Computed values

When a surface Ti atom (bonded to 5 N, and to Cl of the adsorbate; level with the adsorbate-free surface's top heavy atom) beside reacted SiMe3Cl (split into C3H9Si (on N and Ti) and Cl (on Ti)) on pristine TiN (100) facet (surface coverage 0.86 nm⁻²) is calculated with r²SCAN on r²SCAN+rVV10 geometries (remark: other products may be lower), the net Bader charge of the titanium atom in the ground state is 1.91 e and the Bader charge on Ti in the core-hole state, including the charge of the hole is 1.53 e. We ran r²SCAN on r²SCAN+rVV10 geometries on a surface Ti atom (bonded to 6 O; 1.5 Å below the adsorbate-free surface's top heavy atom) beside reacted MoF6 (split into F5MoO (with O from the slab, on Ti) and F (on Ti)) on hydroxylated anatase TiO2(001), with 4.7 terminal OH per nm² (coverage 0.78 per nm²) (remark: the real surface's full reconstruction is left out; other products may be lower) and found that its net Bader charge of the titanium atom in the ground state is 2.34 e and its Bader charge on Ti in the core-hole state, including the charge of the hole is 2.14 e. We ran r²SCAN on r²SCAN+rVV10 geometries on a surface Ti atom (bonded to 8 Si, and to S of the adsorbate; level with the adsorbate-free surface's top heavy atom) beside intact adsorbed MeSH on clean (001) face of TiSi$_{2}$ in the C54 structure (surface coverage 0.64 nm⁻²) (remark: the thin slab distorts; the surface is metastable, as it has a lower form) and found that its net Bader charge of the titanium atom in the ground state is 1.27 e and its Bader charge on Ti in the core-hole state, including the charge of the hole is 0.87 e.